First-principles data

- NbSe2Cl2 (space group P-1): r²SCAN+rVV10 phonon thermal conductivity κ_ph in the direction where it is highest, from the Boltzmann equation with r2SCAN at room temperature 7.77 W/m-K
- Ga3AlO6 (space group P-1): r2SCAN phonon thermal conductivity κ_ph in the direction where it is highest, from the Boltzmann equation with r2SCAN at room temperature 17.46 W/m-K
- GaInAg2Te4 (space group I-4): r2SCAN phonon thermal conductivity κ_ph in the direction where it is highest, from the Boltzmann equation with r2SCAN at room temperature 1.75 W/m-K
- Mg4CdSe5 (space group P3m1): r²SCAN+rVV10 phonon thermal conductivity κ_ph in the direction where it is highest, from the Boltzmann equation with r2SCAN at room temperature 10.02 W/m-K
- Ga5P3Se3 (space group Cc), temperature: 300, grain: 20: r²SCAN+rVV10 phonon thermal conductivity κ_ph in the direction where it is highest, from the Boltzmann equation with r2SCAN at room temperature 11.69 W/m-K, isotopically pure average lattice thermal conductivity at room temperature (r2SCAN, BTE) 9.78 W/m-K, four-phonon scattering rate of heat-carrying phonons normalized to their total rate at room temperature (Boltzmann equation, r2SCAN functional) 11.7 %, mean free path above which phonons carry half of the heat at room temperature (Boltzmann transport, r²SCAN) 206.3 nm, phononic thermal conductivity κ_ph parallel to the crystallographic a axis at room temperature from the BTE at the r2SCAN level 11.69 W/m-K, r2SCAN lattice thermal conductivity κ_L in the b direction at room temperature from the phonon Boltzmann equation 5.84 W/m-K
- MgCd3Se4 (space group I-42m): r²SCAN+rVV10 phonon thermal conductivity κ_ph in the direction where it is highest, from the Boltzmann equation with r2SCAN at room temperature 4.49 W/m-K
- chalcopyrite BeSiAs2: r2SCAN phonon thermal conductivity κ_ph in the direction where it is highest, from the Boltzmann equation with r2SCAN at room temperature 124.49 W/m-K
- Sn2Ca5As6 (space group Pbam): r²SCAN+rVV10 phonon thermal conductivity κ_ph in the direction where it is highest, from the Boltzmann equation with r2SCAN at room temperature 2.08 W/m-K, isotope effect P = κ_pure/κ_nat − 1 on the lattice thermal conductivity at room temperature in vdW-corrected r2SCAN 0.84 %